DFT results

triclinic As6S5 (space group P1); HSE06; calculated least direct gap 1.96 eV
rhombohedral SmPaO4 (space group R-3m); HSE06 (remark: 4f levels left out); calculated least direct gap 5.07 eV